Calculated properties

| crystal | system | functional | remark | vertical ionization energy [eV] | vertical electron affinity [eV] | anion vertical detachment energy [eV] |
|---|---|---|---|---|---|---|
| gaseous HOCO | name: hydroxyformyl radical | ωB97M-V//ωB97X-D3(BJ) | not checked against measurements | 10.11 | 0.90 | 2.10 |